DFT results

alpha-cristobalite SiO2 (101) surface carrying 4.9 × 10¹⁴ single silanols/cm², band of the Si-O stretch of OH bonded to Si (mixed with the motion of the slab's own bonds; bend of OH bonded to Si; 5 modes per cell) at the reacting site before the step O-Hf(C5H5)(OH)2* + H2O → O-Hf(OH)3* + CpH (earlier: HfCp(NMe2)3 binds at O-H and loses NMe2 as HNMe2, then H2O replaces the grafted group's NMe2 with OH, releasing HNMe2 (twice)), cell area 1.6 nm² / PBEsol (remark: not checked against measurements) / infrared intensity (per cell, field normal to the surface) 180 km/mol